According to r2SCAN, Pd3ScGe (P2_1/m, #11) has a density of 8.94 g/cm³, a cohesive energy of 4.76 eV/atom and a states at Fermi level of 0.471 per eV per atom.
According to r2SCAN, Nb8Si (Cmcm) has a density of 8.05 g/cm³, an energy above competing phases of 50 meV/atom, a cohesive energy of 6.40 eV/atom and a states at Fermi level of 0.85 per eV per atom.